Compound, Space group, Theory, Result
HgZn15Ga2Al2S16Cl12, #81, HSE, computed band gap including spin-orbit coupling 3.13 eV
Ag6AuSc5(SeO4)12, C2/m, HSE, computed band gap including spin-orbit coupling 1.65 eV
Pb16PdZr15O48, #146, HSE, computed band gap including spin-orbit coupling 3.05 eV; density ρ 7.99 g/cm3; energy relative to the most stable decomposition products 58 meV/atom
PoTe15O48, #148, r2SCANh, computed band gap including spin-orbit coupling 2.58 eV; density ρ 6.52 g/cm3; energy relative to the most stable decomposition products 27 meV/atom